First-principles data

crystal, space group, method, remark, ΔE_f [eV/atom]
Ag1 Ta1 Zr1, "P4/nmm, tetragonal", r2SCAN, -, -0.05
Pt1 Y3, "Pnma, orthorhombic", r²SCAN+SOC, doubtful: it includes the strain energy of another functional's geometry, -0.77